Calculated properties

bare TiN(100), reaction RuO4 → RuO3* + O* at a full inhibitor layer of 1-hexyne (bound by BuCCH → C6H9* + ½ H2; 5.6 per nm²), less one molecule per cell,, 1.78 nm² cell, gas at 10 Pa by transition-state theory on rev-vdW-DF2//r²SCAN+rVV10 (remark: not checked against measurements; a surface atom is drawn up, over an unknown barrier; from a constrained structure, not a true saddle; its electronic state is in doubt; other bonds change too; the adsorbed precursor is ionized, so this holds only at about one per cell; the inhibitors move aside, over an unknown barrier; the top may be a constrained point on the way into the layer; the top of the way in, as none of the reaction's own was located; with estimated vibrations) → log10 of net reaction events per site per second at 150 °C, disregarding competing reactions 4.1, log10 of net reaction events per site per second at 250 °C, disregarding competing reactions 3.7, log10 of net reaction events per site per second at 350 °C, disregarding competing reactions 3.3
clean W(110), reaction Hf(NMe2)4 → C8H23HfN4* + H* (by C-H scission; Hf(NMe2)4 = tetrakis(dimethylamido)hafnium) at a full inhibitor layer of octylphosphonic acid (bound by OctPO3H2 → PC8H18O3* + ½ H2; 5.4 per nm²), 1.48 nm² cell, gas at 10 Pa by transition-state theory on rev-vdW-DF2//r²SCAN+rVV10 (remark: not checked against measurements; a surface atom is drawn up, over an unknown barrier; from a constrained structure, not a true saddle; its electronic state is in doubt; the final products' energy is unknown; with estimated vibrations) → log10 of net reaction events per site per second at 150 °C, disregarding competing reactions -160.6, log10 of net reaction events per site per second at 250 °C, disregarding competing reactions -131.2, log10 of net reaction events per site per second at 350 °C, disregarding competing reactions -111.2
amorphous HfO2 with 6.7 OH per nm², reaction Hf(NEtMe)4 → HfC12H32N4(H)* (in which the surface's O-H bond parts, with what it took from the surface in brackets; Hf(NEtMe)4 = tetrakis(ethylmethylamido)hafnium) at a full inhibitor layer of bis(dimethylamino)dimethylsilane (bound by SiMe2(NMe2)2 + H* → SiC4H12N* + C2H7N; 1.7 per nm²), less one molecule per cell,, 1.19 nm² cell, gas at 10 Pa by transition-state theory on HSE06-D3(BJ)//r²SCAN+rVV10 (remark: not checked against measurements; a product has no bond to the surface, and might desorb; crowded by its periodic images; one patch of a glass that a learned potential made; the product can fall back, so it assumes a further step that takes 1 s; with estimated vibrations) → log10 of net reaction events per site per second at 150 °C, disregarding competing reactions -2.7, log10 of net reaction events per site per second at 250 °C, disregarding competing reactions -3.3, log10 of net reaction events per site per second at 350 °C, disregarding competing reactions -5.6
Cl-terminated Si(100)-(2×1), one Cl per surface dimer atom, reaction Cl* + HfCp(NMe2)3 → NMe2* + Hf(C5H5)Cl(NMe2)2 (HfCp(NMe2)3 = (cyclopentadienyl)tris(dimethylamido)hafnium), 1.18 nm² cell, gas at 10 Pa by transition-state theory on HSE06-D3(BJ)//r²SCAN+rVV10 (remark: r2SCAN+rVV10 missed its lab check on sticking probabilities; a lower path may exist; an electron probably moves on adsorption) → log10 of net reaction events per site per second at 150 °C, disregarding competing reactions -13.4, log10 of net reaction events per site per second at 250 °C, disregarding competing reactions -11.6, log10 of net reaction events per site per second at 350 °C, disregarding competing reactions -10.4, log10 of net reaction events per site per second at 450 °C, disregarding competing reactions -9.7
bare Ru(0001), reaction HfCp(NMe2)3 → C11H22HfN3* + H* (by C-H scission; HfCp(NMe2)3 = (cyclopentadienyl)tris(dimethylamido)hafnium) at a full inhibitor layer of butyltrihydroxysilane (bound by Si(nBu)(OH)3 → SiC4H11O3* + ½ H2; 5.1 per nm²), 1.57 nm² cell, gas at 10 Pa by transition-state theory on r²SCAN+rVV10 (remark: not checked against measurements; from a constrained structure, not a true saddle; the final products' energy is unknown; with estimated vibrations) → log10 of net reaction events per site per second at 150 °C, disregarding competing reactions -71.6, log10 of net reaction events per site per second at 250 °C, disregarding competing reactions -59.2, log10 of net reaction events per site per second at 350 °C, disregarding competing reactions -50.8
bare Cu(111), reaction [C4H10Si]H* + Ru(EtCp)2 → [C4H10Si]Ru(EtCp)* + EtCpH (Ru(EtCp)2 = bis(ethylcyclopentadienyl)ruthenium) at a full inhibitor layer of butylsilane (bound by SiH3(nBu) → SiC4H11* + ½ H2; 6.1 per nm²), 1.48 nm² cell, gas at 10 Pa by transition-state theory on r²SCAN+rVV10 (remark: not checked against measurements; from a constrained structure, not a true saddle; the final products' energy is unknown; with estimated vibrations) → log10 of net reaction events per site per second at 150 °C, disregarding competing reactions -115.2, log10 of net reaction events per site per second at 250 °C, disregarding competing reactions -93.3, log10 of net reaction events per site per second at 350 °C, disregarding competing reactions -78.4
amorphous SiO2 film surface with an areal OH density of 4.1/nm², reaction [C7H17NO2Si]H* + Ru(EtCp)2 → [C7H17NO2Si]Ru(EtCp)* + EtCpH (Ru(EtCp)2 = bis(ethylcyclopentadienyl)ruthenium) at a full inhibitor layer of (3-aminopropyl)triethoxysilane (bound by APTES + H* → SiC7H18NO2* + C2H6O; 1.4 per nm²), less one molecule per cell,, 1.45 nm² cell, gas at 10 Pa by transition-state theory on optB88-vdW//r²SCAN+rVV10 (remark: not checked against measurements; an unconfirmed saddle; one patch of a glass that a learned potential made; other bonds change too; the separated products may be too high; the slab has a lower form; with estimated vibrations) → log10 of net reaction events per site per second at 250 °C, disregarding competing reactions -18.0, log10 of net reaction events per site per second at 350 °C, disregarding competing reactions -15.4
amorphous MoO3 with 4.1 OH per nm² (a model of molybdenum's native oxide), reaction Ru(tmm)(CO)3 → Ru(tmm)(CO)2* + CO (Ru(tmm)(CO)3 = tricarbonyl(trimethylenemethane)ruthenium) at a full inhibitor layer of aniline (bound by aniline + OH* → C6H6N* + H2O; 2.7 per nm²), less one molecule per cell,, 1.46 nm² cell, gas at 10 Pa by transition-state theory on optB88-vdW//r²SCAN+rVV10 (remark: not checked against measurements; a structure isn't fully relaxed; from a constrained structure, not a true saddle; one patch of a glass that a learned potential made; with estimated vibrations) → log10 of net reaction events per site per second at 150 °C, disregarding competing reactions -9.9, log10 of net reaction events per site per second at 250 °C, disregarding competing reactions -7.8, log10 of net reaction events per site per second at 350 °C, disregarding competing reactions -6.4